Within WC, the strontium arsenide(0001) surface [P-3m1, no. 164] (6.7 Å film) (remark: doubtful: it includes the strain energy of another functional's geometry) is found to have a surface energy of 0.50 J/m².

Cobalt substituting for ruthenium in Al4Ni3Ru [Cmmm, no. 65] (1 in 4) was studied in r2SCAN meta-GGA, where its density of states within about 0.4 eV of the Fermi level equals 0.468 states/eV per atom.

the inverse perovskite Ba3OSi(001) surface (7.4 Å film) was studied in SG4 (remark: doubtful: it includes the strain energy of another functional's geometry), where its surface energy equals 0.39 J/m².

the ordered Cd0.5Hg0.5Te(11-20) surface [P3m1, no. 156] (4.6 Å film) was studied in HSE06 hybrid DFT, where its mean distance to the nearest neighbour equals 2.746 Å, its distance between the film's outermost nuclei equals 2.779 Å and its shortest distance between two atoms equals 2.735 Å.

A nanosheet of ordered In0.5Ga0.5Se [Pmm2, no. 25] (2 layers) was studied in HSE06+D3, where its cleavage energy equals 0.19 J/m².

the HgS3Sn2(110) surface [I4/mmm, no. 139] (11.5 Å film) was studied in vdW-DF-cx, where its computed smallest direct gap equals 0.893 eV.

Copper substituting for chromium in C3Cr2La2 [C2/m, no. 12] (1 in 8) was studied in DFT (PBEsol), where its substitution energy equals 1.38 eV.

Within mTASK, a nanosheet of Se4TeZr [P2/m, no. 10] (1 layer) is found to have a computed band gap of 1.51 eV.

Within r2SCAN meta-GGA, gallium substituting for indium in CInZr3 [Cmcm, no. 63] (1 in 6) is found to have a substitution energy of -0.34 eV.

the CoScSi2Ti(010) surface [C2/m, no. 12] (7.7 Å film) was studied in HSE06 hybrid DFT, where its computed band gap equals 0.00 eV.

Within r2SCAN meta-GGA, zirconium substituting for lanthanum (site 1 of 2) in La3Ru [Pnma, no. 62] (4.17% Zr) is found to have a lattice constant a of 7.246 Å, a lattice constant b of 10.07 Å, a lattice constant c of 6.732 Å, a mean distance from the doped site to its 2 nearest neighbours of 2.620 Å and a change in volume per atom of -1.493 %.

Within PBEsol+DMFT, the Co3Fe2(0001) surface [R-3m, no. 166] (12.1 Å film) is found to have a largest lasting moment of a d shell in the paramagnet of 2.400 μB and a largest instantaneous moment of a d shell of 2.671 μB.